We ran DFT (PBEsol) on the asymmetric 52.2° Σ75 (3 -4 0)/(2 -11 10) grain boundary of CsCl-type NiAl with interstitial carbon (MLIP stability rank 77/108 (rank 1 most stable), solute coverage 0.81 atoms/nm²) (remark: not checked against measurements; may depend on the cell's size) and found that its E(segregated) − E(most stable site in bulk NiAl) is -0.36 eV.